Calculated properties

harmonic transition-state theory on optB88-vdW//rev-vdW-DF2 predicts that TaBr₅(ad) + Al(CH₃CH(CH₂)CH₃)2(ad) → TaBr₄(ad) + Al(CH₃CH(CH₂)CH₃)2Br(ad) on Al₃Ta(110) (Al-terminated) (remark: the same calculation in rev-vdW-DF2 missed its lab check on barriers) has a log10 of the backward rate constant in site⁻¹ s⁻¹ at 300 °C and unit coverages of 1.1.
harmonic transition-state theory on RPBE//rev-vdW-DF2 predicts that the reaction SiCl₃F(a) → SiCl₃(a) + F(a) on PtSi(011), Si termination, b < a < c axis convention (remark: the reactant is unbound in this method, so this means little) has a log10 of the rate constant of the forward reaction in s⁻¹ at 200 °C of 0.9, a log10 of the rate constant of the forward reaction in s⁻¹ at 300 °C of 2.9 and a log10 of the rate constant of the forward reaction in s⁻¹ at 400 °C of 4.3.
r²SCAN+rVV10 gives a Cl atom (bonded to Mo, and to Ru of the surface; one of 4 alike) of intact adsorbed MoCl5 on clean (110) surface of RuAl (surface coverage 1.00 nm⁻²) (remark: at best metastable, as a reacted form is lower) a Cl-Mo bond distance of 2.45 Å, an interatomic distance of the Cl-Ru bond (adsorbate to substrate) of 2.37 Å and a height above the topmost non-hydrogen atom of the adsorbate-free surface of 2.5 Å.
HSE06 ΔSCF on r²SCAN+rVV10 geometries predicts that a surface N atom (bonded to H and Si, and to Si of the adsorbate; accepting an H bond from N, donating an H bond to N; level with the adsorbate-free surface's top heavy atom) beside the adsorbed product of the step N-H* + SiMe3Cl → N-SiMe3* + HCl on β-Si₃N₄(0001) (6.0 NH₂/nm², 6.0 NH/nm²) (surface coverage 0.67 nm⁻²) (remark: its lab check passed, but had no case like this; the product may have lower forms) has an EB(N 1s) (adsorbate-free surface E_vac = 0, calibrated to one experimental line) of 401.06 eV and a N 1s BE shift from the substrate signal of 0.62 eV.